tantalum diantimonide (TaSb2) in C2/m | r²SCAN | imaginary dielectric function ε2 (interband only) at 0.5 eV 23 | imaginary dielectric function ε2 (interband only) at 0.75 eV 20 | imaginary dielectric function ε2 (interband only) at 1 eV 16 | imaginary dielectric function ε2 (interband only) at 1.25 eV 15 | imaginary dielectric function ε2 (interband only) at 1.5 eV 15 | imaginary dielectric function ε2 (interband only) at 2 eV 19
MgNi2Zn3 in P6/mmm | r²SCAN | imaginary dielectric function ε2 (interband only) at 3 eV 13 | imaginary dielectric function ε2 (interband only) at 5 eV 5.3
Sc2CoPtC in P4/mmm | r²SCAN | imaginary dielectric function ε2 (interband only) at 0.5 eV 27 | imaginary dielectric function ε2 (interband only) at 0.75 eV 18 | imaginary dielectric function ε2 (interband only) at 1 eV 17 | imaginary dielectric function ε2 (interband only) at 1.25 eV 23 | imaginary dielectric function ε2 (interband only) at 1.5 eV 27 | imaginary dielectric function ε2 (interband only) at 2 eV 16
Sr3In8 in Immm | r²SCAN | imaginary dielectric function ε2 (interband only) at 0.5 eV 36 | imaginary dielectric function ε2 (interband only) at 0.75 eV 27 | imaginary dielectric function ε2 (interband only) at 1 eV 20 | imaginary dielectric function ε2 (interband only) at 1.25 eV 19 | imaginary dielectric function ε2 (interband only) at 1.5 eV 28 | imaginary dielectric function ε2 (interband only) at 2 eV 22